Computed values

hexagonal lanthana [P-3m1], O–Al complex (O_{i}–Al_{La}), charge +1, spin 1/2, about C1 symmetry, nucleus: La with 8 O at 2.31 to 2.97 Å, 2.97 Å from the atom with the most spin by PBEsol on HSE06 geometries (remark: the isotropic part lacks core polarization) → A_iso(¹³⁹La) -5.67 MHz, b(¹³⁹La) (A∥ = a_iso + 2b) -0.99 MHz